| Formula | Symmetry | System | Functional | Remark | Result |
|---|---|---|---|---|---|
| C(11-20) surface | P6_3/mmc | graphitic structure, 16.0 Å slab, relaxed in the 1×1 cell, cut between atomic planes 1.23 Å apart, for the C atom 0.91 Å below the outermost atom | r2SCAN+rVV10 | may depend on the slab's thickness; the clean faces are a reconstruction, which may need heat to form | outward relaxation relative to the bulk-terminated position -0.04 angstrom; lateral displacement relative to the bulk-terminated position 0.29 angstrom; partial charge from Bader analysis 0.02 e; nearest-neighbor C-C distance 1.405 angstrom |
| beta-Si3N4 | P63/m | Cd on Si's site, charge -2, no free-carrier scattering, averaged over directions | r2SCAN + T-matrix and Boltzmann transport | this method missed its lab check on dopants that give free carriers; the defect's scattering is probably a little low; this method makes the pure crystal's conductivity far too high | κ_lat(300 K) at a defect concentration of 1×10¹⁷ cm⁻³ 203 W/mK; lattice thermal conductivity at room temperature for a defect concentration of 1 × 10¹⁸ cm⁻³ 190 W/mK; k_L (300 K, defect conc. 1e19 cm⁻³) 135 W/mK; κ_L at room temperature with 1 × 10²⁰ defects/cm³ 53.6 W/mK |
| wurtzite-phase ZnO(0001) ALD starting surface with 5.6 bridging hydroxyls (OH) per nm² | - | reaction O-ZnMe* + H2O → O-Zn(OH)* + CH4 (co-reactant's ligand exchange; following O-H* + ZnMe2 → O-ZnMe* + CH4; the grafted Zn is bonded to one O and one OH of the surface), 1.08 nm² slab cell | transition-state theory on HSE06-D3(BJ)//r2SCAN+rVV10 | r2SCAN+rVV10 missed its lab check on barriers; a lower path may exist; the barrier may be largely the molecule's release from another site; the polar slab has an unscreened field | log10 of the gas-surface reaction rate in s⁻¹ per free site at a reactant gas pressure of 1 Torr and 200 °C -0.9; log10 of the gas-surface reaction rate in s⁻¹ per free site at a reactant gas pressure of 1 Torr and 300 °C -0.5; log10 of the gas-surface reaction rate in s⁻¹ per free site at a reactant gas pressure of 1 Torr and 400 °C -0.2; common logarithm of the rate constant in s⁻¹ for the adsorbed reactant to cross the barrier at 100 °C -4.4; common logarithm of the rate constant in s⁻¹ for the adsorbed reactant to cross the barrier at 200 °C -0.8; common logarithm of the rate constant in s⁻¹ for the adsorbed reactant to cross the barrier at 300 °C 1.6 |
| reaction Ru(EtCp)2* → Ru(EtCp)* + (EtCp)* on Al-terminated RuAl(100) precovered with 1.9 CH3CH(CH2)CH3 per nm² | - | simulation cell of 1.61 nm² in the surface plane | RPBE//rev-vdW-DF2 | the path may rise further; only an estimate, as no saddle converged | apparent activation energy relative to the gas-phase reactant 4.01 eV |
| AlSb | F-43m | La_Al center, q = 0, La displaced into an interstitial–vacancy-like geometry, n_def = 1 × 10²⁰ cm⁻³ | r2SCAN + T-matrix and Boltzmann transport | this method missed its lab check; rough, as an atom is too loosely held to be harmonic | lattice thermal conductivity at room temperature with defect scattering from the mass difference only 31.2 W/mK; phonon thermal conductivity at room temperature with defect-induced force-constant changes but no mass difference 16.6 W/mK |
| clean GaN(10-10) surface | - | Zr atom (bonded to 4 Cl, and to 2 N of the surface) of intact adsorbed ZrCl4, areal coverage of 1.01 per square nanometer | r2SCAN on r2SCAN+rVV10 geometries | less sure, as electrons probably drifted into a level that the hole pulls down | final-state partial charge on Zr from Bader analysis, including the charge of the core hole 2.21 e; increase in the adsorbate's Bader electron population with the core hole (an overestimate of the charge transfer) 0.70 |
| hydroxylated α-cristobalite SiO2(101) (single silanols, 4.9 OH/nm²) | - | band of the O-H stretch of hydrogen-bonded OH bonded to Si (one mode per cell) at the reacting site after the step O-H* + Hf(NEt2)4 → O-Hf(NEt2)3* + HNEt2, lateral cell size 1.6 nm² | GGA-PBEsol | the product may have lower forms | average length of the bonds undergoing the stretching vibration 1.071 angstrom |
| initially clean Pd(111) after adsorption of 22.9 O atoms per nm² | - | removal of one surface atom as PdO(g), lateral cell area of 0.79 nm² | rev-vdW-DF2//r2SCAN+rVV10 | not checked against measurements; a rebuilt layer, which a real surface needn't reach; an upper bound; its electronic state is in doubt; r2SCAN+rVV10's magnetism here may be an artefact | lowest-energy removal cost among the sites examined, any ligands taken off the surface 5.28 eV |
| manganese interstitial embedded in the layer of an unsupported 2H-MoSe2 monolayer | - | - | HSE | the same atoms are lower as another defect; such sites, shapes and spins missed their lab check | Bader partial charge on the Mn atom, cell charge -1 0.69 e |
| sapphire (Al2O3) | - | La_Al–V_O center, total magnetic moment 0 μB for q = 0 and 1 μB for q = -1 | r²SCAN | such values missed their lab check | reorganisation energy λ for q = 0, starting at the q = -1 equilibrium geometry 1.23 eV; S_HR in charge state 0, from the geometry of charge state -1 25; ħω_eff, charge state q = 0, along the 0/-1 configuration coordinate 39 meV; reorganisation energy λ for q = -1, starting at the q = 0 equilibrium geometry 1.24 eV; S_HR in charge state -1, from the geometry of charge state 0 25; ħω_eff, charge state q = -1, along the 0/-1 configuration coordinate 40 meV |
| Mg at the Σ19 (331)[1-10] symmetric tilt grain boundary in fcc Cu | - | substitutional (Cu replaced), solute loading 3.59 atoms per nm² | LAK + Landauer transport | the same calculation in r2SCAN missed its lab check on pure metals' clean boundaries; may not be converged | additional specific resistance due to the solute -0.020 fΩ m²; resistance-area product 0.244 fΩ m²; mean electron reflection probability 22.0 %; specific Landauer conductance (per unit area) 0.9013 ×10¹⁵ S/m² |
| bare monoclinic-phase HfO2 (001) substrate | - | intact adsorbed HfCp(NMe2)3, areal coverage of 0.95 per square nanometer | r2SCAN on r2SCAN+rVV10 geometries | the surface is metastable, as it has a lower form; partly dissociated, with a bond stretched by over 18%; a bond of the surface opens | vacuum level (VL) shift due to the adsorbate, referenced to the adsorbate-free surface -0.70 eV |
| the reaction SiCl* → Cl* + Si* on Si-terminated TaSi2(10-12) precovered with 11.8 Si per nm² | - | 1.53 nm² cell | optB88-vdW//rev-vdW-DF2 | the same calculation in rev-vdW-DF2 missed its lab check on clean surfaces' barriers; the surface itself rearranges; the layer rearranges into a higher form than its reference, and a lower one may exist | energy barrier for the surface reaction from the adsorbed initial state 0.83 eV; activation energy of the reverse reaction from the separately adsorbed products 1.10 eV; change in transition-state energy from the clean surface, with both energies relative to the gas 0.22 eV |
| cubic Y2O3 | Ia-3 | Fe on Y's site, on the Y site with 6 O neighbours at a mean 2.28 Å, net spin 5 μB at charge 0 and 4 μB at charge -1 | DD-r2SCAN | the host also self-traps holes; such barriers missed their lab check, and real ones can be far lower | classical barrier to hole trapping by the defect in charge state -1, from configuration-coordinate curves 1.60 eV; Marcus activation energy for hole capture by the defect in charge state -1 1.49 eV |
| reaction of the F⁻ anion with YCl2(H2O)–OY(OH)2(H2O) (model compound for Y2O3) that cleaves the Y–O linkage in water | - | 3 extra explicit H2O, [etchant] = 1 M, incoming ligand coordinates to the metal first | PBE0-D3(BJ)/SMD//B3LYP-D4 | this method missed its lab check; the metal has fewer neighbors than in many solids, so may react far more easily than its film; the metal may hold too few waters; ωB97M-V's barriers on metals are below measured ones; forms with a further bridge, which can be much lower, were left out | Gibbs free energy barrier at 25 °C (largest rise from the reactants or any preceding minimum) 47.7 kJ/mol; lg(k/s⁻¹) per bond from Eyring theory at 25 °C and c(etchant) = 1 mol/L 4.4 |
| O vacancy near the interface of monoclinic HfO2(001) on amorphous SiO2 | - | 2.2 Å into the amorphous SiO2 from interface 1, total charge 0, reaction: among the atoms of Si-Si + NH3, a step that breaks Si-Si and N-H and forms Hf-O, Hf-N, Hf-O, Si-O and Si-H | RPBE | one path at one site in one model; a more direct path may be much lower; not checked against measurements | forward reaction barrier 0.87 eV; barrier height for the reverse reaction 2.51 eV |
| B2Ti | P6/mmm | C_i migration, direction of maximum diffusivity, which lies in the (001) plane | PBEsol + harmonic transition-state theory on rescaled r2SCAN geometries and vibrations | not checked against measurements; one hop wasn't confirmed by a DFT saddle, so a barrier may be higher; most of the impurity would be trapped at vacancies, so a measured diffusivity would be lower; reaching this path from the most stable site may cost more | log₁₀[D(100 °C)/(m² s⁻¹)] -9.0; log₁₀[D(400 °C)/(m² s⁻¹)] -8.4; log₁₀[D(800 °C)/(m² s⁻¹)] -8.1; diffusion activation energy Q (from the slope of the Arrhenius plot at 400 °C) 0.10 eV; log₁₀[D₀/(m² s⁻¹)] at 400 °C -7.6 |
| SiBr3I surface species on a Mo5Si3(110) slab with silicon termination | - | - | detailed balance with unit sticking on optB88-vdW//rev-vdW-DF2 | the same calculation in rev-vdW-DF2 missed its lab check on binding energies | log₁₀ of the desorption rate coefficient in s⁻¹ at 200 °C 8.7; log₁₀ of the desorption rate coefficient in s⁻¹ at 300 °C 10.0; log₁₀ of the desorption rate coefficient in s⁻¹ at 400 °C 11.0 |
| Si2H6* → SiH3SiH2* + H* on Cl-precovered Ni/Si-terminated NiSi(111) (6.9 Cl/nm²) | - | simulation cell of 1.16 nm² in the surface plane | harmonic transition-state theory on RPBE//rev-vdW-DF2 | the surface itself rearranges; any barrier to entering the layer is left out | log10 of the probability of reaction per impinging gas molecule at 300 °C, provided the layer does not block it -12.1 |
| adsorbate-free Ti (0001) facet | - | N atom (in H3N2; bonded to H and N, and to 3 Ti of the surface) of the adsorbed product of the step N2H4 → NHNH2* + H* (N2H4 dissociates at a bond to H), areal coverage of 0.84 per square nanometer | r2SCAN ΔSCF on r2SCAN+rVV10 geometries | not checked against measurements; the product may have lower forms | work-function-corrected N 1s BE shift (adsorbate-free surface Φ added) relative to N bonded to 2 H and N in gas-phase N2H4 -2.19 eV; initial-state part of the N 1s XPS chemical shift relative to nitrogen with 2 H and one N as bonded neighbors in N2H4 vapor (work function of the surface before adsorption added) 1.85 eV; final-state contribution ΔE_final to the N 1s BE shift from N bonded to 2 H and N in gaseous N2H4 (vacuum-referenced by adding the adsorbate-free surface's work function) -4.04 eV |
| amorphous mixed oxide of indium, gallium and zinc in the atomic proportions 1:2:1 | - | Zn atom (neighbours O at 1.93, 1.94, 1.95 and 1.97 Å; nearest metal Ga at 3.10 Å), sample 6, generated by quenching, no defect introduced | LAK ΔSCF on r2SCAN geometries | not checked against measurements; a learned potential made the glass | zinc 2p core-level binding energy minus its mean value in the film without defects -0.48 eV |
| bare W(110) | - | C atom (in C11H10Co2O5; bonded to O and Co, and to 3 W of the surface; one of 3 alike) of the adsorbed product of the step CCTBA → CO* + C11H10Co2O5* (CCTBA dissociates at its Co-C bond), coverage 0.88 per nm² | r2SCAN ΔSCF on r2SCAN+rVV10 geometries | not checked against measurements; the product may have lower forms | core-level C 1s binding-energy shift (relative to C bonded to O and Co in gaseous CCTBA, a mean over 6 such atoms, after adding the adsorbate-free surface's work function) -3.53 eV; initial-state part of the C 1s shift (relative to C bonded to O and Co in gaseous CCTBA, a mean over 6 such atoms, after adding the adsorbate-free surface's work function) -0.23 eV; final-state (screening) part of the C 1s shift (relative to C bonded to O and Co in gaseous CCTBA, a mean over 6 such atoms, after adding the adsorbate-free surface's work function) -3.30 eV |
| InP | F-43m | interstitial Li at the In core of the 90° Shockley partial, Burgers vector 1/6⟨112⟩, line along ⟨110⟩, glide plane (111), core structure: glide set, with the double-period reconstruction, one defect per 16.7 Å of line | r²SCAN | this method missed its lab check in Si; includes the potential of a charged line, which depends on the cell | defect–dislocation binding energy for q = +1, positive for attraction 0.35 eV |
| TiSi | Pnma | Cr migration by the vacancy mechanism, on Ti's site, paired with a vacancy of Ti, axes b < c < a, rich limits set by the pure elements or spontaneous vacancies, ignoring other compounds | r²SCAN | this method missed its lab check; diffusion in real samples may be far faster | activation energy for diffusion including vacancy formation in the titanium-rich limit 6.35 eV; activation energy for diffusion including vacancy formation in the silicon-rich limit 4.74 eV |